Compound & Case & Method & Remark & ¹¹⁵In hyperfine tensor average (Axx + Ayy + Azz)/3 [MHz] & Smallest-magnitude principal value of the ¹¹⁵In hyperfine tensor [MHz] & A_mid(¹¹⁵In) (hyperfine principal value of intermediate magnitude) [MHz] & Principal value of A(¹¹⁵In) with the largest magnitude [MHz] \\
\hline
amorphous InGaZnO4 & In atom (neighbours O at 2.16, 2.18, 2.18, 2.24, 2.24 and 2.26 Å; nearest metal Ga at 2.97 Å; 2.87 Å from the defect) at interstitial H (charge 0; as H on metal; nearest metals Zn at 1.8 Å, Zn at 2.4 Å, Ga at 2.4 Å, In at 2.5 Å and In at 2.9 Å) & HSE06 on r2SCAN geometries & a learned potential made the glass; this method's Ga and In couplings were 30 to 70% too small in two measured radicals; the isotropic part lacks core polarization; this form is never the stable one in HSE06 & -37.1 & -36.7 & -36.9 & -37.7 \\